Calculated properties

Within HSEsol, a sheet of CdF2 is found to have a theoretical Eg of 5.83 eV.

Within LDA, cristobalite-type AlPO4 (space group #82) is found to have a theoretical Eg of 5.72 eV. When AlPO4 (phase not stated) is measured, the optical gap is 8.1 eV.

Within SCAN, TaCu2LaBa2O8 (space group #123) is found to have a theoretical Eg of 0.00 eV.

Within PBE, CrFeLuO4 (space group #160) is found to have a theoretical Eg of 0.00 eV.

Mo3WS6Se2 (space group #8) (under an applied pressure of 1.5 GPa) was studied in r2SCAN+D3(BJ), where its theoretical Eg equals 0.86 eV.

SnSi2O6 (space group C2) (at 3 GPa) was studied in PBEsol, where its theoretical Eg equals 3.40 eV.

Fe3Mn3HfSiGe5 (space group #3) ((100) in-plane biaxial strain of +1.6%) was studied in AM05, where its theoretical Eg equals 0.00 eV.

Tl6SiGeF14 (space group #65) (under an applied pressure of 1.5 GPa) was studied in HSE06@PBE, where its theoretical Eg equals 4.56 eV.

AgCuIn2 (space group P4mm) was studied in MS2, where its theoretical Eg equals 0.00 eV.

Within WC, Ga4ZnCdO8 (space group #216) is found to have a theoretical Eg of 1.87 eV.

CuPt-ordered In2PAs (space group R3m) (+1.5% biaxial strain in the (0001) plane) was studied in HSE03, where its theoretical Eg equals 0.32 eV.

SnHfO4 (space group #65) (uniaxial strain ∥ [001]: +1%, transverse dimensions constant) was studied in PBE, where its theoretical Eg equals 2.05 eV.